{"compound": "monoclinic RuFeP4", "space_group": "P2/m", "method": "DFT (PBEsol)", "Debye temperature (elastic) [K]": 712.6}
{"compound": "MgGaAlSe2S2", "space_group": "C2", "method": "DFT (PBEsol)", "Debye temperature (elastic) [K]": 281.5}
{"compound": "LaCe2In2", "space_group": "Imm2", "method": "PET-OMat-S (machine-learned potential)", "Debye temperature (elastic) [K]": 175.9}
{"compound": "Ti4Nb2Mo", "space_group": "P-1", "method": "DFT (PBEsol)", "Debye temperature (elastic) [K]": 298.9}
{"compound": "orthorhombic Sc5AsSe4", "space_group": "Immm", "method": "r2SCAN meta-GGA", "Debye temperature (elastic) [K]": 379.0}
{"compound": "cubic Ba2NbSnO6", "space_group": "Fm-3m", "method": "SevenNet-0 (machine-learned potential)", "Debye temperature (elastic) [K]": 422.1}
{"compound": "SrAu2SnS4", "space_group": "I222", "method": "DFT (PBEsol)", "Debye temperature (elastic) [K]": 116.0}
{"compound": "rhombohedral Mn4CoTe6", "space_group": "R-3", "method": "PET-OMat-S (machine-learned potential)", "Debye temperature (elastic) [K]": 211.0}
{"compound": "HfSbTe", "space_group": "Immm", "method": "DFT (PBEsol)", "Debye temperature (elastic) [K]": 271.6}
{"compound": "tetragonal CsTl2NbTe4", "space_group": "I-42m", "method": "DFT (PBEsol)", "Debye temperature (elastic) [K]": 96.76}
{"compound": "hexagonal lutetium oxyselenide (Lu2O2Se)", "space_group": "P6_3/mmc", "method": "DFT (PBEsol)", "Debye temperature (elastic) [K]": 351.2}
{"compound": "Mg2Cd2Hg4Te7Se", "space_group": "I4mm", "method": "PET-OMat-S (machine-learned potential)", "Debye temperature (elastic) [K]": 164.3}
{"compound": "monoclinic ordered PbS0.75Se0.25", "space_group": "P2_1/m", "method": "DFT (PBEsol)", "Debye temperature (elastic) [K]": 224.4}
{"compound": "Ti3Ni4Ge4", "space_group": "Immm", "method": "MACE-MPA-0 (machine-learned potential)", "Debye temperature (elastic) [K]": 439.9}
{"compound": "tetragonal Hf8Ti4OsRu3", "space_group": "I4/mmm", "method": "SevenNet-l3i5 (machine-learned potential)", "Debye temperature (elastic) [K]": 174.1}
{"compound": "MgGaAlSe2Te2", "space_group": "C2", "method": "DFT (PBEsol)", "Debye temperature (elastic) [K]": 213.0}
{"compound": "In4AlP2As3", "space_group": "Cm", "method": "PET-OMAD-S (machine-learned potential)", "Debye temperature (elastic) [K]": 271.1}
{"compound": "orthorhombic Ti3MoZn2", "space_group": "Cmmm", "method": "r2SCAN meta-GGA", "Debye temperature (elastic) [K]": 366.4}
{"compound": "V2Au", "space_group": "Fmmm", "method": "r2SCAN meta-GGA", "Debye temperature (elastic) [K]": 320.5}
{"compound": "monoclinic Ru3Co5Ni2", "space_group": "Cm", "method": "MACE-MPA-0 (machine-learned potential)", "Debye temperature (elastic) [K]": 484.5}
{"compound": "triclinic YSeS", "space_group": "P1", "method": "DFT (PBEsol)", "Debye temperature (elastic) [K]": 275.1}
{"compound": "rhombohedral LaAg2Zn", "space_group": "R-3m", "method": "DFT (PBEsol)", "Debye temperature (elastic) [K]": 212.7}
{"compound": "Sn2Ge3C", "space_group": "Imm2", "method": "DFT-LDA", "Debye temperature (elastic) [K]": 333.7}
{"compound": "monoclinic Ta8Nb3", "space_group": "C2/m", "method": "DFT (PBEsol)", "Debye temperature (elastic) [K]": 264.8}